First-principles data

PBE run on rhombohedral BaTiO3 (space group R3m), biaxially strained by -2% in the (0001) plane finished: E_strain = 10.55 meV per atom, half-trace of the in-plane stress tensor (compression negative) = -6.249 GPa
r2SCAN+D3(BJ) run on cristobalite-type BPO4, biaxially strained by +2.25% in the (001) plane finished: E_strain = 1.727 meV per atom, half-trace of the in-plane stress tensor (compression negative) = 1.997 GPa